* Na2PtC2 [P-3m1]: r2SCAN+rVV10 theoretical density 4.97 g/cm3, energy above the convex hull of competing phases 24 meV/atom, cohesive energy E_c 4.85 eV per atom
* hexagonal AuS2Ta [P-6m2, hexagonal]: PBE mean atomic volume 19 A^3/atom
* Os(0001) at −1.5% strain, 25 °C, 100 Pa: VASP (RPBE) (remark: counted from water less hydrogen) O adsorbate energy 0.15 eV
* orthorhombic KVO3·H2O [Pnma, orthorhombic]: r2SCAN clamped-ion permittivity ε_∞ computed with the r2SCAN functional 2.95
* complex of a 4-fold coordinated vacancy with neighboring Sn and Sc atoms in Y2O3 for Δμ(O) = −3 eV: HSE06 thermodynamic trap depth for the first electron 3.08 eV, E_opt of the first trapped electron 4.63 eV
* Zn3MoN4 [Pmn21]: HSE06 calculated minimum direct band gap 3.56 eV
* ThRhSn [P-62m], (11-21) surface: PET-MAD, on structures that it relaxed and DFT didn't (remark: on the RhSn side of (11−21)) E_a(N2(g) dissociative adsorption, MLIP//MLIP) 0.00 eV
* carbon in GaN: VASP (PBE+U) energy of the defect level above the VB edge 0.8810 eV, log10 hole capture coefficient -6.81 cm³/s, peak temperature in the DLTS spectrum 402 K, PL energy 2.05 eV
* BaNiTeO6 [P312], no spin: r2SCAN+rVV10 theoretical density 5.47 g/cm3, cohesive energy E_c 4.66 eV per atom
* Zr2Co2In [P4/mbm], (201) surface: PET-MAD, on a structure that it relaxed and DFT didn't N adsorption energy from a machine-learned potential (structure relaxed with the same potential) -1.42 eV
* crystal of ZnTe with lithium doping of 10^16 per cm³, thermally annealed at 500 °C following 560 °C growth at anion share 1 under hydrogen at 10^−1 bar: HSE (33% exact exchange) defect energies in mass action (remark: an upper limit) compensating charge density (log10 of the value in cm⁻³) 12
* rhombohedral In2S5Zn2 [R3m, rhombohedral]: r2SCAN+rVV10 theoretical density 4.45 g/cm3, energy above the convex hull of competing phases 78 meV/atom, cohesive energy E_c 3.46 eV per atom
* GdPt2B2C [I4/mmm], interstitial H: r2SCAN binding energy of a single interstitial H atom -1.18 eV, ΔV on adding one H atom 2.8 Å³, change in total magnetization of the cell upon insertion of one H atom 0.01 μ_B
* Li2Al2Si3O10 [P-1]: HSE06 calculated band gap 7.3 eV
* KAcSbH [P4/nmm]: r2SCAN+rVV10 theoretical density 5.25 g/cm3, energy above the convex hull of competing phases 153 meV/atom, cohesive energy E_c 3.24 eV per atom
* Cu3VO4 [I-42m]: r2SCAN+rVV10 theoretical density 5.59 g/cm3, energy above the convex hull of competing phases 64 meV/atom, cohesive energy E_c 4.95 eV per atom